DFT results

## Y2Rh3B2 [Cmcm, no. 63], spin-unpolarized
r2SCAN meta-GGA results
volume: 16 Å³ per atom

## RbBiHgF6 [P-6, no. 174]
r2SCAN meta-GGA results
density: 7.61 g/cm³
energy above competing phases: 5 meV/atom
cohesive energy: 3.35 eV/atom